Computed values

- InN (indium nitride), -2.25% biaxial strain in the (11-20) plane: DFT-PBEsol strain energy Es 10.60 meV/atom, mean in-plane stress σ∥ (positive = tensile) -4.675 GPa
- ZrPtS4 (P2/m): DFT (LDA) computed band gap Eg 0.50 eV
- RhPt (R-3m), +1.6% biaxial strain in the (0001) plane, other dimensions held: DFT-PBEsol N(E) within ~0.2 eV of EF 1.726 states/eV per atom, mean carrier speed at the Fermi energy 4.171 10⁵ m/s, strain energy Es 14.06 meV/atom, mean in-plane stress σ∥ (positive = tensile) 9.665 GPa
- KSr2AsI2 (P-6m2): GW (G0W0@LDA) computed band gap Eg 1.59 eV
- SnGe3O8 (Cmmm), -3% uniaxial strain along [001]: DFT-PBE effective mass of electrons 0.21 m0
- AgNbS3 (R3c), +2.4% uniaxial strain along [1-100]: HSE06@PBE computed band gap Eg 0.90 eV
- spinel cobalt rhodite, -1% biaxial strain in the (001) plane: DFT-r2SCAN net magnetization 0.00 μB per atom
- Na2SnPbI6 (P4/mmm): DFT-PBEsol volume per atom 46.8 Å^3/atom
- Co5Ge2Si3 (C2/m), +1.5% biaxial strain in the (001) plane: DFT-PBEsol cell length a 12.93 Å, lattice parameter b 3.916 Å, lattice parameter c 4.757 Å, ρ 7.759 g/cm3, average nearest-neighbor distance 2.334 Å, smallest first-neighbour distance of germanium 2.311 Å
- In2PCl2I, two-dimensional crystal: DFT-PBEsol ionization potential 5.25 eV
- WMoN2I2 (P-6m2): PBE+D3(BJ) ρ 9.801 g/cm3, average nearest-neighbor distance 2.449 Å, cell length a 3.131 Å, lattice parameter c 11.21 Å, average nearest-neighbor distance at the 3-coordinate I site 2.772 Å
- In2TeSe (R3m): optB88-vdW elastic constant C44 12.02 GPa